## substrate-free HfO₂ film 6 cation layers thick, cut parallel to the (110) plane of the tetragonal P42/nmc crystal, Miller indices referred to a 3.6 × 3.6 × 5.2 Å cell, 1 HF adsorbed per 26 Å² surface cell on each side
r2SCAN on r2SCAN+rVV10 geometries results
remark: not checked against measurements; it may have no barrier to the lower form; the bare film was held to its symmetry; only metastable
average adsorption energy E_ads per HF molecule, referenced to the clean slab (negative if favourable): -2.436 eV